Simulation summary

Formula  Case  Theory  Remark  Result
amorphous indium zinc oxide with an atomic In:Zn ratio of 1:3  O atom (of a hydroxyl; neighbours Zn at 2.02 Å (which has 4 O), In at 2.23 Å (6 O), In at 2.50 Å (6 O); H at 0.993 Å; 0.99 Å from the defect) at interstitial H (charge +1; as a hydroxyl; nearest metals Zn at 2.1 Å, Zn at 2.4 Å, In at 2.6 Å, In at 2.7 Å and Zn at 2.7 Å), broadening width 1 eV, energies corrected to reproduce the experimental peak in ZnO  r2SCAN with half a core hole  such values missed their lab check; a learned potential made the glass; includes a lasting rearrangement of the glass  O K-edge absorption threshold (taken at a cross-section of 0.25 Mb) 532.81 eV; spectral centroid Ec of the oxygen K-edge absorption in the range 528 to 548 eV 539.90 eV; O K-edge XANES peak energy (peak 1 of 3) 534.6 eV; O K-edge XAS peak position (peak 2 of 3) 540.4 eV; O K-edge absorption peak energy (3rd of 3 peaks) 542.8 eV
low-density non-crystalline InGaZnO4 (mass density 5.53 g/cm³)  O atom (neighbours Ga at 1.89 Å (which has 4 O), Ga at 1.90 Å (4 O), Ga at 1.97 Å (4 O); 3.83 Å from the defect) at an O vacancy (charge +2; the missing O was bonded to 2 In and 1 Ga; nearest metals In at 2.5 Å, Ga at 3.0 Å, In at 3.0 Å, Zn at 3.1 Å and In at 3.3 Å), broadening width 1 eV, energies corrected to reproduce the experimental peak in ZnO  r2SCAN with half a core hole  such values missed their lab check; a learned potential made the glass  O K-edge absorption threshold (taken at a cross-section of 0.25 Mb) 533.21 eV; spectral centroid Ec of the oxygen K-edge absorption in the range 528 to 548 eV 538.91 eV; O K-edge XANES peak energy (peak 1 of 2) 535.6 eV; O K-edge XAS peak position (peak 2 of 2) 540.1 eV
a-In2O3  mean spectrum of 8 random O atoms, no defects, quench #1, broadening = 1 eV, energy calibrated to expt. ZnO peak  LAK with a full core hole on r2SCAN geometries  such values missed their lab check; a learned potential made the glass  O K-edge absorption threshold (taken at a cross-section of 0.25 Mb) 531.59 eV; spectral centroid Ec of the oxygen K-edge absorption in the range 528 to 548 eV 538.10 eV; O K-edge XANES peak energy (peak 1 of 2) 533.5 eV; O K-edge XAS peak position (peak 2 of 2) 537.9 eV
amorphous mixed oxide of indium, gallium and zinc in the atomic proportions 5:1:6  O atom (neighbours Ga at 1.86 Å (which has 4 O), Zn at 1.96 Å (4 O), In at 2.15 Å (5 O), Zn at 2.29 Å (4 O); 2.83 Å from the defect) at an O vacancy (charge +2; the missing O was bonded to 1 In, 1 Ga and 2 Zn; nearest metals In at 2.2 Å, Zn at 2.6 Å, Zn at 2.8 Å, Ga at 2.9 Å and Zn at 3.0 Å), broadening width 1 eV, energies corrected to reproduce the experimental peak in ZnO  r2SCAN with half a core hole  such values missed their lab check; a learned potential made the glass; the structure isn't a minimum in HSE06  O K-edge absorption threshold (taken at a cross-section of 0.25 Mb) 531.38 eV; spectral centroid Ec of the oxygen K-edge absorption in the range 528 to 548 eV 538.74 eV; O K-edge XANES peak energy (peak 1 of 3) 535.4 eV; O K-edge XAS peak position (peak 2 of 3) 537.6 eV; O K-edge absorption peak energy (3rd of 3 peaks) 543.2 eV
amorphous mixed oxide of indium, gallium and zinc in the atomic proportions 4:2:3  O atom (neighbours In at 2.16 Å (which has 5 O), In at 2.17 Å (6 O), In at 2.20 Å (6 O), In at 2.26 Å (6 O)), no defects, quench #2, broadening = 1 eV, energy calibrated to expt. ZnO peak  r2SCAN with half a core hole  such values missed their lab check; a learned potential made the glass  O K-edge absorption threshold (taken at a cross-section of 0.25 Mb) 531.39 eV; spectral centroid Ec of the oxygen K-edge absorption in the range 528 to 548 eV 538.57 eV; O K-edge XANES peak energy (peak 1 of 2) 533.4 eV; O K-edge XAS peak position (peak 2 of 2) 538.5 eV
amorphous indium zinc oxide with an atomic In:Zn ratio of 1:1  O atom (neighbours Zn at 1.92 Å (which has 4 O), Zn at 2.09 Å (4 O), In at 2.25 Å (6 O), In at 2.36 Å (6 O)), no defects, quench #1, broadening = 1 eV, energy calibrated to expt. ZnO peak  r2SCAN with a full core hole  such values missed their lab check; a learned potential made the glass  O K-edge absorption threshold (taken at a cross-section of 0.25 Mb) 531.42 eV; spectral centroid Ec of the oxygen K-edge absorption in the range 528 to 548 eV 538.07 eV; O K-edge XANES peak energy (peak 1 of 3) 533.2 eV; O K-edge XAS peak position (peak 2 of 3) 537.9 eV; O K-edge absorption peak energy (3rd of 3 peaks) 543.1 eV
amorphous mixed oxide of indium, gallium and zinc in the atomic proportions 3:1:1  O atom (neighbours In at 2.03 Å (which has 4 O), In at 2.11 Å (6 O), In at 2.11 Å (6 O)), no defects, quench #3, broadening = 1 eV, energy calibrated to expt. ZnO peak  r2SCAN with half a core hole  such values missed their lab check; a learned potential made the glass  O K-edge absorption threshold (taken at a cross-section of 0.25 Mb) 531.17 eV; spectral centroid Ec of the oxygen K-edge absorption in the range 528 to 548 eV 538.29 eV; O K-edge XANES peak energy (peak 1 of 4) 533.1 eV; O K-edge XAS peak position (peak 2 of 4) 535.1 eV; O K-edge absorption peak energy (3rd of 4 peaks) 537.4 eV; 4th peak energy in O K-XANES (of 4 peaks) 545.9 eV
amorphous mixed oxide of indium, gallium and zinc in the atomic proportions 2:1:1  O atom (of a hydroxyl; neighbours In at 2.17 Å (which has 6 O), In at 2.25 Å (6 O), In at 2.29 Å (6 O); H at 0.967 Å; 0.97 Å from the defect) at interstitial H (charge +1; as a hydroxyl; nearest metals In at 2.7 Å, In at 2.7 Å, In at 2.8 Å, In at 3.2 Å and Ga at 3.4 Å), broadening width 1 eV, energies corrected to reproduce the experimental peak in ZnO  r2SCAN with half a core hole  such values missed their lab check; a learned potential made the glass  O K-edge absorption threshold (taken at a cross-section of 0.25 Mb) 533.81 eV; spectral centroid Ec of the oxygen K-edge absorption in the range 528 to 548 eV 540.05 eV; O K-edge XANES peak energy (peak 1 of 2) 536.2 eV; O K-edge XAS peak position (peak 2 of 2) 540.0 eV